First-principles data

* BaBr2 (P-6): DD-RSH-CAM with spin-orbit coupling calculated band gap 6.1 eV